{"formula": "HfIr6Ta", "sg": "Fm-3m, cubic", "xc": "HSE", "remark": "doubtful: it includes the strain energy of another functional's geometry", "ΔH_mix relative to TaIr3 (Pm-3m) and HfIr3 (Pm-3m) [meV per atom]": -17.45}